Simulation summary

According to r2SCAN+D3(BJ), a sheet of V2Se3 in C2/m (1 layer) has a formation energy of -0.72 eV per atom. At the r2SCAN+SOC level, Nb-site Ta (TaNb) in CuAu-type NbIr (1-in-16 replacement) shows a substitution energy of -0.18 eV. According to DFT (LDA), ZrNi3Zn2 in P-3m1 has a density of states within about 0.4 eV of the Fermi level of 0.638 states/eV per atom. According to HISS, Ti2SiN in R-3m has a calculated band gap of 0.00 eV. According to DFT-HSE06, Ga6AsP4Sb in P1 has a calculated band gap of 1.15 eV. According to HSEsol, a (100)-oriented LiSrBi surface in Pnma (8.1 Å slab) (remark: doubtful: the cells may differ in a second way, such as a distortion that only some of them made, so their differences needn't come from the stated change) has a calculated smallest direct gap of 0.868 eV. According to DFT-r2SCAN, Ta2Mn3Au in P63/mmc has a volume of 13.9 Å³ per atom. At the HISS level, the (110) surface of K3BP2 in C2/c (12.3 Å film) shows a calculated band gap of 2.12 eV. According to PET-OMat-S (machine-learned potential), Al3InGa2Te6 in Cm has a transverse speed of sound in a polycrystal of 1.685 km/s and an elastic Debye temperature of 184.6 K. At the DFT-PBEsol level, BaSrAg8Zn2 in P-6m2 shows a bulk modulus of 72 GPa. According to DFT (LDA), Ru-site Zn (ZnRu) (site 2 of 2) in nine-layer rhombohedral BaRuO3 (1-in-6 replacement) has a density of states within about 0.4 eV of the Fermi level of 0.608 states/eV per atom. According to DFT-r2SCAN, W-site Au (AuW) in ReO3-type WO3 (1-in-8 replacement) has a substitution energy of 12.41 eV. At the DFT-r2SCAN level, a neutral C vacancy (next to 3 Al and 3 Nb) in Al4Nb3C6 in R-3m (52-atom cell) shows a mean outward shift of the defect site's first shell of neighbours of 0.064 Å and a largest shift of a host atom of 0.084 Å. According to r2SCAN+rVV10, Ta substituting for Hf in MnHfF6 in Fm-3m (1 in 4) has a net spin moment of the cell of 21 μB and a largest spin moment on one atom of 4.435 μB. At the HSEsol level, a (10-11)-oriented hcp Al surface in P63/mmc (19.6 Å slab) shows a work function of 4.11 eV. Experiment gives Al (Fm-3m) a work function of 4.25 eV. According to DFT-PBEsol, K2SrThS4 in P2/m has a calculated widest gap near the Fermi level of 2.312 eV and a calculated gap between filled and empty levels of 2.312 eV. At the DFT-HSE06 level, a (100)-oriented CaZn3Ge2 surface in C2/m (14.4 Å slab) (remark: doubtful: it includes the strain energy of another functional's geometry) shows a surface energy of 0.89 J/m². At the r2SCAN+SOC level, Cs2TeCl4Br2 in I4/mmm shows a mean electron effective mass of 0.77 electron masses. At the DFT-r2SCAN level, a neutral native Rh interstitial (Rh_i) in Ba6RhSb2 in P31m (27 atoms per supercell, pure elements as reference) (remark: doubtful: it includes the strain energy of another functional's geometry) shows a formation energy of -0.78 eV. At the r2SCAN+rVV10 level, the (110) surface of Y4IrAg3 in P4/mmm (12.4 Å film) shows a calculated band gap of 0.00 eV. According to DFT-PBEsol, Y5RuCu4 in P4/mmm has a density of states within about 0.2 eV of the Fermi level of 0.633 states/eV per atom. At the DFT-PBEsol level, a (001) film of Fe2Pd6Ag (about 8 Å thick (on the ordered crystal's own axes), with Ni for the outermost Fe) shows a net magnetic moment of 0.42 μB per atom. At the DFT-r2SCAN level, ZrIn2 in I41/amd shows a density of states within about 0.4 eV of the Fermi level of 0.369 states/eV per atom. At the PET-OMAD-S (machine-learned potential) level, Pb3Sn3S4TeSe in Cm shows a formation energy of -0.46 eV per atom. According to HISS, Cd4Se3Te in R3m has a calculated band gap of 1.21 eV. According to DFT-PBEsol, CdCo3O4 in Pm-3m (remark: not the ground state) has a bulk modulus of 183 GPa. According to DFT-r2SCAN, Pd substituting for In in rock-salt InAs in Fm-3m (1 in 16) has a density of states within about 0.4 eV of the Fermi level of 0.475 states/eV per atom. According to mTASK, a sheet of InClBr2 in P1 (1 layer) has an ionization potential of 8.07 eV. According to r2SCAN+rVV10, Li3Ta2NbCo3Al3 in Imm2 (remark: doubtful) has a mean electron effective mass of 0.36 electron masses. According to HSEsol, a sheet of NbCo2Te3 in P21/m (1 layer) (remark: doubtful) has a work function of 4.53 eV. At the DFT-PBEsol level, YbAu2Si2 in I4/mmm (remark: doubtful) shows a density of states within about 0.2 eV of the Fermi level of 1.030 states/eV per atom. According to DFT-r2SCAN, a (10-10)-oriented Co2AuCuSn4 surface in P-3m1 (10.5 Å slab) has a surface energy of 1.09 J/m².